When Zn-site Fe (FeZn) (next to 1 Se and 3 Te) in trigonal MgSe<sub>2</sub>Te<sub>2</sub>Zn<sub>3</sub> (space group P3m1, trigonal) (1 in 12) is calculated with DFT-PBEsol, the substitution energy E<sub>sub</sub> is 1.7 eV.